Simulation summary

Within PBEsol, CuAgCdGeS2Te2 in P1 is found to have a bulk modulus K of 58 GPa.